Calculated properties

crystal & system & functional & remark & core-level Ga 2p3/2 binding-energy shift (relative to Ga bonded to 3 C in gaseous GaEt3) [eV] & initial-state part of the Ga 2p3/2 shift (relative to Ga bonded to 3 C in gaseous GaEt3) [eV] & final-state (screening) part of the Ga 2p3/2 shift (relative to Ga bonded to 3 C in gaseous GaEt3) [eV] \\
\hline
bare amorphous InGaZnO4 & Ga atom (bonded to 2 C, and to O of the surface) of intact adsorbed GaEt3, coverage 0.86 per nm² & r²SCAN ΔSCF on r²SCAN+rVV10 geometries & not checked against measurements; one small patch, and a learned potential made the glass; partly dissociated, with a bond stretched by over 18%; at best metastable, as a reacted form is lower & 0.22 & 1.30 & -1.08 \\